At the DD-RSH-CAM level, the point defect Cl_i in h-boron nitride shows a nearest-neighbour distance dNN of Cl (neighbour: N), charge +1 of 2.00 angstrom, a nearest-neighbour distance dNN of Cl (neighbour: N), charge 0 of 2.23 angstrom and a nearest-neighbour distance dNN of Cl (neighbour: B), charge -1 of 1.87 angstrom.